{"formula": "3C-SiC", "sg": "F-43m", "case": "Ba on Si's site", "xc": "r2SCAN with HSE06 band edges", "transition level above valence band (+2/+1) [eV]": 0.96, "transition level below conduction band (+2/+1) [eV]": 1.27, "transition level above valence band (+1/0) [eV]": 1.46, "transition level below conduction band (+1/0) [eV]": 0.77, "transition level above valence band (0/-1) [eV]": 1.91, "transition level below conduction band (0/-1) [eV]": 0.32}